* EuRhSi (P4/nmm): SevenNet-0 (machine-learned potential) lowest optical phonon frequency at Γ (imaginary shown as negative) 69.72 1/cm
* In2Al4P3As3 (P3m1): DFT (r2SCAN) harmonic mean of the directional hole effective masses 0.274 m0
* N2Sc2Zr (R-3m): r²SCAN+D3(BJ) ΔEf -1.75 eV/atom
* BeO2 (Pa-3), +1% biaxial strain in the (001) plane: hybrid DFT (HSE06) computed E_gap 6.47 eV